First-principles data

- In-Ga-O in the amorphous phase (In:Ga at. ratio 1:5), Ga atom (bonded to 5 O; 3.87 Å from the defect) at an O vacancy holding one H (charge +1; as H on metal; the missing O was bonded to 1 In and 2 Ga; nearest metals Ga at 1.7 Å, Ga at 1.8 Å, In at 2.6 Å, Ga at 3.3 Å and In at 3.7 Å): r2SCAN (remark: not checked against measurements; a learned potential made the glass; without the cell's charged background, about 0.2 eV higher per unit of positive charge; with the core hole its sign may differ) initial-state Ga 1s core-level binding energy shift relative to the Ga average in the defect-free film 0.24 eV, initial-state contribution to the Ga 1s binding energy shift, referenced to the same atom with no defect present 0.12 eV
- non-crystalline In–Ga–Zn oxide with [In]:[Ga]:[Zn] = 1:4:1, Ga atom (bonded to 6 O; 3.79 Å from the defect) at an O vacancy (charge +2; the missing O was bonded to 3 In and 1 Ga; nearest metals In at 2.4 Å, In at 2.5 Å, In at 2.5 Å, Ga at 2.5 Å and Ga at 3.2 Å): r2SCAN (remark: not checked against measurements; a learned potential made the glass; includes a lasting rearrangement of the glass; without the cell's charged background, about 0.2 eV higher per unit of positive charge; with the core hole its sign may differ) initial-state Ga 1s core-level binding energy shift relative to the Ga average in the defect-free film 0.04 eV, initial-state contribution to the Ga 1s binding energy shift, referenced to the same atom with no defect present 0.17 eV
- Ga-Zn-O in the amorphous phase (Ga:Zn at. ratio 5:1), Ga atom (bonded to 4 O; 3.27 Å from the defect) at interstitial H (charge -1; as H on metal; nearest metals Zn at 1.7 Å, Ga at 1.7 Å, Ga at 2.6 Å, Ga at 2.6 Å and Ga at 3.3 Å): r2SCAN (remark: not checked against measurements; a learned potential made the glass; usually not the lowest form at this charge; without the cell's charged background, about 0.2 eV higher per unit of positive charge; with the core hole its sign may differ) initial-state Ga 1s core-level binding energy shift relative to the Ga average in the defect-free film -0.14 eV, initial-state contribution to the Ga 1s binding energy shift, referenced to the same atom with no defect present -0.16 eV
- Ga2O3 (amorphous), Ga atom (bonded to 5 O; to 4 O without the defect; 2.55 Å from the defect) at interstitial H (charge -1; as a hydroxyl; nearest metals Ga at 2.4 Å, Ga at 2.5 Å, Ga at 2.8 Å, Ga at 3.0 Å and Ga at 3.0 Å): r2SCAN (remark: not checked against measurements; a learned potential made the glass; metals trap two of the electrons; includes a lasting rearrangement of the glass; without the cell's charged background, about 0.2 eV higher per unit of positive charge; with the core hole its sign may differ) initial-state Ga 1s core-level binding energy shift relative to the Ga average in the defect-free film -0.06 eV, initial-state contribution to the Ga 1s binding energy shift, referenced to the same atom with no defect present -0.22 eV